| Compound | System | Method | Remark | E(+5/+4) − EV, with EV of amorphous InGaZnO4 [eV] | Trap depth below the conduction band of amorphous InGaZnO4, +5/+4 transition [eV] | E(+5/+4) − EV, with EV of amorphous SiO2 [eV] | Trap depth below the conduction band of amorphous SiO2, +5/+4 transition [eV] |
|---|---|---|---|---|---|---|---|
| N substituting for O near the a-SiO2/a-InGaZnO4 interface | a-InGaZnO4 side, 1.3 Å from interface 1, local coordination 1 Ga + 2 In | HSE06 | one site in one model; a metastable level; the glass itself may hold the carrier; includes a wider rearrangement of the stack; a lower state of another sort isn't counted; not converged with the cell's size; an unsure charge correction; this method missed its lab check | 2.00 | 0.62 | 2.38 | 5.10 |